Within PBEsol, cubic perovskite lead zirconate is found to have a computed minimum direct energy gap of 2.347 eV.
Within LDA, tetragonal strontium peroxide (SrO2) (I4/mmm) (under 4 GPa) is found to have a computed minimum direct energy gap of 2.549 eV.
Within r2SCAN, tetragonal SnWO5 (I4mm) (under 6 GPa) is found to have a computed minimum direct energy gap of 3.141 eV.
Within HSE06@PBE, tetragonal ordered Hf0.25Zr0.75S2 (P-42m) is found to have a computed minimum direct energy gap of 2.080 eV.
Within PW91, monoclinic Ba2LaNbO6 (C2/m) ((100)-plane biaxial strain: -1%) is found to have a computed minimum direct energy gap of 3.266 eV.
orthorhombic MgGaInO4 (Imma) was studied in HSE06@PBE, where its computed minimum direct energy gap equals 3.781 eV.
A 2D sheet of antimony triiodide (SbI3) (in-plane strain: +1.6%, biaxial) was studied in LDA, where its computed minimum direct energy gap equals 2.303 eV.
orthorhombic KAlHf2O6 (Amm2) was studied in r²SCAN0, where its computed minimum direct energy gap equals 5.885 eV.